DFT results

[r²SCAN] Au3InGa2 (P21/m): NN Au–Ga separation = 2.61 Å, NN Au–In separation = 2.83 Å
[r²SCAN+rVV10] C10H16N10OS2 (P-1): NN H–O separation = 0.97 Å, NN H–N separation = 1.02 Å, NN C–H separation = 1.08 Å, NN C–N separation = 1.29 Å, NN C–S separation = 1.70 Å
[r²SCAN] La2RhIrIn4 (Amm2): NN La–Rh separation = 2.71 Å, NN La–Ir separation = 2.81 Å, NN Ir–In separation = 2.82 Å, NN Rh–In separation = 2.83 Å
[r²SCAN] Ge2N3H (Cmc21): NN N–H separation = 1.02 Å, NN Ge–N separation = 1.83 Å
[r²SCAN] YPd6Ge4 (P-6m2): NN Pd–Ge separation = 2.46 Å, NN Y–Ge separation = 3.08 Å
[r²SCAN] LiCo5Al6 (Cmmm): NN Co–Al separation = 2.44 Å, NN Li–Al separation = 2.49 Å
[r²SCAN+rVV10] La4P3S (Cmmm): NN La–P separation = 2.98 Å, NN La–S separation = 3.02 Å
[r²SCAN] Ca3Zn2In4 (C2/m): NN Zn–In separation = 2.72 Å, NN Ca–In separation = 3.21 Å, NN Ca–Zn separation = 3.25 Å